1. Pt2Ni2H (space group R-3m): r²SCAN rigidity modulus 85 GPa, elastic modulus 225 GPa
2. SbAsSeS2 (space group P21/c): r²SCAN+D4 rigidity modulus 13 GPa, elastic modulus 32 GPa
3. Ir6CoMg4P6 (space group Im-3m): r²SCAN rigidity modulus 66 GPa, elastic modulus 172 GPa
4. Na2N2O5 (space group C2): r²SCAN rigidity modulus 12 GPa, elastic modulus 32 GPa
5. KTh2(PO4)3 (space group R-3c): r²SCAN rigidity modulus 29 GPa, elastic modulus 78 GPa
6. Ru2Ba12O15 (space group C2/m): r²SCAN rigidity modulus 43 GPa, elastic modulus 110 GPa
7. LiMg6V6O13 (space group R-3): r²SCAN rigidity modulus 116 GPa, elastic modulus 286 GPa
8. Co4Zr3Si4 (space group I4/mmm): r²SCAN rigidity modulus 118 GPa, elastic modulus 292 GPa
9. Ti4AlC3 (space group P63/mmc): r²SCAN rigidity modulus 149 GPa, elastic modulus 352 GPa
10. Hf2ZrO6 (space group Pca21): r²SCAN rigidity modulus 115 GPa, elastic modulus 292 GPa
11. InPtTe (space group Pbca): r²SCAN+rVV10 rigidity modulus 51 GPa, elastic modulus 132 GPa
12. NbCuF8 (space group P-1): r²SCAN+rVV10 rigidity modulus 15 GPa, elastic modulus 37 GPa
13. M'-fergusonite holmium tantalate: r²SCAN rigidity modulus 79 GPa, elastic modulus 204 GPa
14. Ta10C9 (space group R-3m): r²SCAN rigidity modulus 212 GPa, elastic modulus 523 GPa [measured: TaC0.90 (alloy, B1, Fm-3m): Young's modulus = 477 GPa (polycrystal, 298 K, acoustic measurements)]
15. Al3AuLa (space group I4mm): r²SCAN rigidity modulus 54 GPa, elastic modulus 135 GPa
16. PtBa3O4 (space group Pmm2): r²SCAN rigidity modulus 44 GPa, elastic modulus 114 GPa
17. Mn15O16 (space group Immm): r²SCAN+U rigidity modulus 64 GPa, elastic modulus 168 GPa
18. RhAlO3 (space group R3c): r²SCAN rigidity modulus 124 GPa, elastic modulus 320 GPa
19. Zn3Ga4Al3Ge3N13 (space group P63): r²SCAN rigidity modulus 110 GPa, elastic modulus 277 GPa
20. LiSi2P3 (space group Cmc21): r²SCAN rigidity modulus 39 GPa, elastic modulus 99 GPa
21. SnPb3O5 (space group Pmc21): r²SCAN rigidity modulus 26 GPa, elastic modulus 61 GPa
22. Hf8BC3N4 (space group R-3m): PBEsol rigidity modulus 187 GPa, elastic modulus 451 GPa
23. Au6Pd17Ti3Mg2 (space group R-3m): r²SCAN rigidity modulus 58 GPa, elastic modulus 156 GPa
24. Ti9S28 (space group P321): r²SCAN+rVV10 rigidity modulus 19 GPa, elastic modulus 50 GPa
25. Ti6Sr2O13 (space group C2/m): r²SCAN+U rigidity modulus 62 GPa, elastic modulus 161 GPa
26. TlNaKRbF6 (space group P21): r²SCAN rigidity modulus 13 GPa, elastic modulus 34 GPa
27. V3Ca2Sr3O13 (space group P-1): r²SCAN+U rigidity modulus 32 GPa, elastic modulus 84 GPa
28. In2ScO2 (space group R-3m): r²SCAN rigidity modulus 29 GPa, elastic modulus 75 GPa
29. W35C37 (space group Cm): r²SCAN rigidity modulus 277 GPa, elastic modulus 672 GPa
30. PdZr2Te4 (space group C2/m): r²SCAN rigidity modulus 28 GPa, elastic modulus 72 GPa
31. AlLa4N3 (space group I4mm): r²SCAN rigidity modulus 50 GPa, elastic modulus 127 GPa
32. ordered GaSb0.2As0.8 (space group P21): r²SCAN+rVV10 rigidity modulus 44 GPa, elastic modulus 110 GPa